compound	case	functional	indium-115 quadrupole coupling constant eQV_zz/h [MHz]	EFG asymmetry (V<sub>xx</sub> − V<sub>yy</sub>)/V<sub>zz</sub>	local spin population from Voronoi analysis [electrons]	s contribution to the site's PAW-sphere spin magnetisation [electrons]	p-orbital spin population in the atom's PAW sphere [electrons]	d-orbital spin population in the atom's PAW sphere [electrons]
bixbyite In<sub>2</sub>O<sub>3</sub>	gallium–gallium defect pair (Ga<sub>In</sub>–Ga<sub>In</sub>), charge +1, spin 1/2, on the In site with 6 O at a mean 2.18 Å and the In site with 6 O at a mean 2.19 Å, about C1 symmetry, nucleus: In with 6 O at 2.13 to 2.21 Å, 2.19 Å from the atom with the most spin	HSE06	-93.9	0.25	-0.009	-0.005	-0.007	-0.001